First-principles data

* Ni2AuSn4 [R-3m]: r2SCAN+rVV10 magnetization M 0.00 μB/atom
* rocksalt yttrium monosulphide: r2SCAN+rVV10 direction-averaged CLTE at 300 K (full QHA with r2SCAN) 11.6 ppm/K, proportion of the positive part of the thermal expansion coefficient α at 300 K cancelled by phonons with Grüneisen parameter γ < 0, from the r2SCAN functional 0.00 %